Computed values

Formula & Space group & Theory & Remark & Result \\
\hline
Al₃InP₂As₂ & Cmm2 & PBE0 & - & maximum zone-centre vibrational frequency of the computational cell 413.3 cm-1 \\
CaAgP & P63/mmc & PBEsol & - & maximum zone-centre vibrational frequency of the computational cell 315.1 cm-1 \\
Li₂KAs & Pmmn & PBEsol & - & maximum zone-centre vibrational frequency of the computational cell 441.1 cm-1 \\
TiCu₄Te₃S & Cm & HSE06 & - & maximum zone-centre vibrational frequency of the computational cell 393.0 cm-1; mixing energy relative to Cu₄TiS₄ and Cu₄TiTe₄ in the I4̄2m structure 13.96 meV atom⁻¹ \\
Ba4S3Te & Pmmm & HSE06 & - & maximum zone-centre vibrational frequency of the computational cell 203.1 cm-1 \\
WC-type ZrSe & - & SevenNet-0 (machine-learned potential) & - & maximum zone-centre vibrational frequency of the computational cell 200.5 cm-1 \\
1T-HfSe2 & P-3m1 & r2SCAN+D3(BJ) & - & maximum zone-centre vibrational frequency of the computational cell 222.9 cm-1 \\
Ag₄Cl₃Br & Pm3̄m & AM05 & - & maximum zone-centre vibrational frequency of the computational cell 162.5 cm-1 \\
NbV2Mo & C2 & PET-OMAD-S (machine-learned potential) & - & maximum zone-centre vibrational frequency of the computational cell 270.2 cm-1; mixing energy relative to V₃Mo and Nb₃Mo in the Immm structure 43.90 meV atom⁻¹ \\
YInSc2Te2 & P4mm & PET-OMAD-S (machine-learned potential) & - & maximum zone-centre vibrational frequency of the computational cell 269.2 cm-1 \\
CdMgF₄ & I4₁md & r2SCAN & - & maximum zone-centre vibrational frequency of the computational cell 520.3 cm-1; mixing energy relative to MgF₂ and CdF₂ in the P42/mnm structure 27.32 meV atom⁻¹ \\
Al8Sb5As3 & R3 & PBEsol & doubtful: differences from other cells or methods may come from unequal k-meshes, smearings or other settings & maximum zone-centre vibrational frequency of the computational cell 325.7 cm-1 \\